Computed values

Crystal & System & Theory & Remark & Result \\
\hline
thermal ALD of Ru on Ru(0001) from Ru(hfac)2(CO)2, then NH3, then H2 & doses: 10 Pa for 2 s then 100 Pa for 10 s then 100 Pa for 10 s, with 5 s purges, hfac: hexafluoroacetylacetonate & a mean-field microkinetic model on r2SCAN+rVV10//rev-vdW-DF2 (worse than guessing on published processes) & this model missed its lab check; the model has no sink for the precursor's carbon, so any that stays limits growth; self-limited growth, with solid C favoured & net Ru growth per cycle at 200 °C 0.54 atoms/nm² \\
amorphous indium gallium oxide with an atomic In:Ga ratio of 1:1 & O atom (neighbours Ga at 1.90 Å (which has 4 O), Ga at 1.93 Å (4 O), Ga at 1.98 Å (5 O); 2.38 Å from the defect) at an O vacancy (charge 0; the missing O was bonded to 3 Ga; nearest metals Ga at 1.5 Å, Ga at 1.6 Å, Ga at 2.4 Å, In at 3.4 Å and Ga at 3.4 Å) & HSE06 ΔSCF on r2SCAN geometries & not checked against measurements; a learned potential made the glass & O 1s XPS binding energy shift vs. the mean over O atoms in the defect-free film 0.68 eV \\
Al$_{0.67}$Sc$_{0.33}$N:Hf,C (rock salt, Hf cation fraction 8.33%, C anion fraction 8.33%) & no applied stress, one SQS realization with cell contents Al$_{28}$Sc$_{16}$Hf$_{4}$C$_{4}$N$_{44}$ & r2SCAN & not checked against measurements & lattice parameter a 4.288 Å \\
gas-phase dissociation Zr(SiH3)(NMe2)3 → Zr(NMe2)3 + SiH3 & - & B2GP-PLYP-D3(BJ)//ωB97X-D3(BJ) & not checked against measurements & BDE(0 K) 2.95 eV \\
Re adatom on bare GaN(10$\bar{1}$0) & - & transition-state theory on r2SCAN+rVV10 & this method missed its lab check on barriers; a lower site may have been missed; the adatom is metastable, as it's lower once it enters or rearranges the surface; assumes that the spin changes freely along the path & k$_{hop}$,2 per path, second-easiest direction (T = 25 °C) 5.3e-19 s⁻¹; k$_{hop}$,2 per path, second-easiest direction (T = 100 °C) 1.4e-12 s⁻¹; k$_{hop}$,2 per path, second-easiest direction (T = 250 °C) 3e-05 s⁻¹; k$_{hop}$,2 per path, second-easiest direction (T = 400 °C) 0.34 s⁻¹ \\
Ti adatom on bare InAs(110) & - & rev-vdW-DF2 & the same calculation in r2SCAN+rVV10 missed its lab check on barriers; the adatom is metastable, as it's lower once it enters or rearranges the surface; it may sink or react before it hops; it lies within the top layers, so is no ordinary adatom; functionals disagree on its spin & minimum activation energy for surface diffusion by hopping 1.805 eV \\
H/Si$_{0.5}$Ge$_{0.5}$(100)-(2×1) with two H per dimer, one on each atom & N atom (in C4H12NSi; bonded to 2 C and Si) of the adsorbed product of the step Si-H* + SiH2(NEt2)2 → Si-SiH2(NEt2)* + HNEt2, areal coverage of 0.82 per square nanometer & r2SCAN+rVV10 & one random arrangement of the alloy; the product may have lower forms & r(N-C) 1.46 Å; r(N-Si) 1.71 Å; height along the surface normal, measured from the adsorbate-free slab's topmost heavy atom 3.1 Å \\
P21/c Hf$_{0.5}$Zr$_{0.5}$O$_{2}$ co-doped with 6.25% Al and 3.12% Ti on the cation sublattice, charge-compensated by vacancies on 1.56% of O sites & no applied stress, one SQS realization with cell contents Zr$_{15}$Hf$_{14}$Al$_{2}$TiO$_{63}$ & PBEsol & not checked against measurements & shortest cell edge in the pseudocubic setting 5.101 Å; length of the middle pseudocubic axis 5.146 Å; long-axis lattice parameter of the pseudocubic cell 5.288 Å \\
amorphous gallium zinc oxide with an atomic Ga:Zn ratio of 2:1 & Ga atom (neighbours O at 1.85 and 1.92 Å; H at 1.69 Å; nearest metal Zn at 3.21 Å; 1.69 Å from the defect) with the most spin in its sphere at an O vacancy holding one H (charge 0; as H on metal; the missing O was bonded to 2 Ga and 1 Zn; nearest metals Zn at 1.7 Å, Ga at 2.1 Å, Ga at 2.5 Å, Ga at 3.0 Å and Ga at 3.2 Å) & HSE06 on r2SCAN geometries & not checked against measurements; a learned potential made the glass; it may ionize in a larger cell; this method's Ga and In couplings were 30 to 70% too small in two measured radicals; the isotropic part lacks core polarization; this form is never the stable one in HSE06 & ⁶⁹Ga isotropic HFC constant 3073 MHz; gallium-69 principal hyperfine value of least magnitude 2998 MHz; intermediate-magnitude principal value of the ⁶⁹Ga hyperfine tensor 3006 MHz; gallium-69 principal hyperfine parameter A of largest magnitude 3216 MHz \\
(2×1)-reconstructed Si(100) surface with each dimer atom capped by a single H & band of the umbrella of CH3 bonded to O (3 modes per cell) at the reacting site after the step Si-H* + Hf(OMe)4 → Si-Hf(OMe)3* + MeOH, computational cell 1.2 nm² in area & PBEsol & the product may have lower forms & intensity-weighted average harmonic wavenumber 1406 1/cm \\
a-Si$_{2}$N$_{2}$O slab carrying 1.7 NH$_{2}$, 3.4 OH and 3.4 NH per nm² of surface & etch step (*N)(*O)2Si(NH2) + HF(g) + NH3(g) → (*N)(*O)SiF(NH2) + *OH + NH3(g) (HF breaking the Si-O back bond, with NH3 as the proton's relay), 1.18 nm² slab cell, reaction at the Si with starting bonds of 1.63 and 1.64 Å to O and 1.71 and 1.72 Å to N, of which the 1.63 Å one is cleaved & RPBE//r2SCAN+rVV10 & not checked against measurements; a better way to the gas may need less; its edge-sharing tetrahedra may be unusually reactive; one patch of a glass that a learned potential made; one site of one small amorphous model; the surface is metastable, as it has a lower form & energy required to desorb the volatile reaction product 0.40 eV \\
amorphous Ta$_{2}$O$_{5}$ bearing 4.7 OH groups per square nanometer & N atom (in C4H13N2OTi; bonded to 2 C and Ti) of the adsorbed product of the step O-Ti(NMe2)3* + H2O → O-Ti(NMe2)2(OH)* + HNMe2 (earlier: Ti(NMe2)4 binds at O-H and loses NMe2 as HNMe2), areal coverage of 0.79 per square nanometer & HSE06 ΔSCF on r2SCAN+rVV10 geometries & not checked against measurements; one small patch, and a learned potential made the glass; the surface is metastable, as it has a lower form; the product may have lower forms & shift in nitrogen 1s binding energy from that of nitrogen bonded to 2 C and Ti in gaseous tetrakis(dimethylamino)titanium 0.02 eV \\